Crystal; Space group; System; Theory; Remark; Result
ZnAl2S4; -; sheet, two layers, turned 180°, S over S; DFT-LDA; doubtful; vacuum work function 3.47 eV
CdMgZn2S4; P3m1; -; DFT-LDA; -; hole eff. mass (directional harmonic avg.) 0.490 m_e
PdNiTe4; P2/m; -; GGA-PBEsol; -; "a-axis lattice constant 5.089 Å; lattice constant b 3.936 Å; unit-cell parameter c 6.877 Å; mass density 8.143 g/cm^3; mean nearest-neighbour (NN) spacing 2.604 Å; β (conventional cell) 90.28 degrees"
full-Heusler VFe2Al; -; -; DFT-LDA; -; D(E) averaged from about 0.4 eV below to about 0.4 eV above EF 0.344 states/eV per atom
ScInGa2O6; R3; 1 + 1 superlattice; GGA-PBEsol; -; "mass density 6.050 g/cm^3; mean nearest-neighbour (NN) spacing 1.970 Å; a-axis lattice constant 5.221 Å; unit-cell parameter c 13.79 Å; mean bond length at the In site for 6-fold coordination 2.181 Å; mean bond length at the Sc site for 6-fold coordination 2.118 Å"
MoTe2; -; sheet; optB86b-vdW; -; ionisation energy 5.05 eV
MnFeCo6; Pmm2; 2 + 2 superlattice; GGA-PBE; doubtful; "mass density 8.861 g/cm^3; mean nearest-neighbour (NN) spacing 2.469 Å; a-axis lattice constant 2.490 Å; lattice constant b 4.028 Å; unit-cell parameter c 17.35 Å; mean bond length at the Fe site for 12-fold coordination 2.495 Å"
TiTaRu2; P4/mmm; -; GGA-PBE; -; E_form -0.53 eV/atom
WSTe; -; sheet, two layers, turned 180°, S over a hollow; optB86b-vdW; doubtful; EA 3.27 eV
W6ReMo; P2/m; 1 + 1 superlattice; revPBE; doubtful: it includes the strain energy of another functional's geometry; E_form 0.05 eV/atom
GeSe2; P-3m1; -; DFT-LDA; -; D(E) averaged from about 0.4 eV below to about 0.4 eV above EF 0.322 states/eV per atom
CoPdNi2Ge2Si2; Pmm2; 2 + 2 superlattice; DFT-LDA; -; D(E) averaged from about 0.4 eV below to about 0.4 eV above EF 0.283 states/eV per atom
LaPd2GaSb; P4/nmm; 1 + 1 superlattice; rVV10; doubtful: it includes the strain energy of another functional's geometry; E_form -0.82 eV/atom
YIrMg; Imma; -; GGA-PBEsol; -; D(E) averaged from about 0.4 eV below to about 0.4 eV above EF 0.584 states/eV per atom
Li2HfV; Pmmm; -; RPBE; -; D(E) averaged from about 0.4 eV below to about 0.4 eV above EF 0.808 states/eV per atom
L10 NiPd; -; 1 + 1 superlattice; RPBE; -; "D(E) averaged from about 0.4 eV below to about 0.4 eV above EF 1.451 states/eV per atom; degree of spin polarisation around EF -65.94 %; highest spin magnetic moment among all atomic sites 0.904 μB"